Within LDA, the rhombohedral Cu3Zn(11-20) surface (R-3m, rhombohedral) (5.1 Å thick) is found to have a work function of 4.62 eV.
Within GGA-PBE, a thin film exposing the (100) face of TaTiSi2 (thickness: approx. 7 Å, indexing: ordered cell, substitution: V for outermost Ti) is found to have a work function of 4.21 eV.